When the lithium iron iodide Li2FeI4 (space group P-42m) is calculated with HSE06, the calculated smallest direct band-gap energy E_g,dir is 3.43 eV and the calculated electronic band gap E_g with SOC included is 3.21 eV.
We ran r2SCAN on V6MnAl intermetallic (space group Pm-3) and found that its ω_p is 2.32 eV, its rms electron group velocity at E_F is 2.44 ×10⁵ m/s, its electrical resistivity times electron MFP is 24.4 ×10⁻¹⁶ Ω m² and its transport spin polarisation is -59 %.
When Hf2CuAg3 intermetallic (space group P4mm) is calculated with r2SCAN, the electronic density of states at the Fermi level N(E_F) is 0.30 per eV per atom.
We ran r²SCAN+U shifted to the HSE06 gap on the potassium ytterbium iron oxide KYbFeO3 (space group Cmcm) and found that its static index of refraction (electronic only) is 1.84, its optical permittivity ε_opt is 3.37, its real refractive index (589 nm) is 1.95, its zero-frequency electronic birefringence Δn(0) is 0.126, its 589 nm birefringence is 0.251 and its E_onset (direct absorption, α = 1/μm) is 2.41 eV.
We ran r2SCAN on Ti3FeIr2 (space group P4/mmm) and found that its modulus of elasticity in shear is 93.6 GPa, its elastic modulus (E) is 244 GPa, its negative ratio of transverse to axial strain is 0.30, its theoretical density is 11.3 g/cm^3, its bulk modulus (K) is 205 GPa and its universal elastic anisotropy index is 0.07.
When Zn3Ga2Al (space group P63/mmc) is calculated with r2SCAN, the calculated electronic band gap is 0.00 eV.
When C15H14BrN (space group Cc) is calculated with r²SCAN + SOC, the band gap E_g including spin-orbit coupling (r2SCAN) is 2.66 eV.
When the tin selenide SnSe3 (space group P2_1/m) is calculated with r²SCAN+rVV10, the electronic density of states at the Fermi level N(E_F) is 0.14 per eV per atom.
We ran r2SCAN on the hafnium ruthenium boride Hf2RuB2 (space group P4/mbm) and found that its resistivity–mean free path product along the worst axis is 37.6 ×10⁻¹⁶ Ω m² and its transport spin polarisation is 41 %.
We ran r²SCAN+rVV10 on the calcium aluminum antimonide Ca3Al2Sb4 (space group C2/c) and found that its single-crystal elastic constant C46 is -1.4 GPa.
When Ti2PdN (space group P63/mmc) is calculated with r2SCAN, the 400–700 nm absorption cross section per volume of a sphere in water in the small-particle limit is 15 μm²/μm³ and the 700–1350 nm absorption cross section per volume of a sphere in water in the small-particle limit is 5.0 μm²/μm³.
We ran r2SCAN on Zr2MnFe3 intermetallic (space group R-3m) and found that its logarithmic volume derivative of the magnetic moment is 1.17 and its bulk modulus (K) is 134 GPa.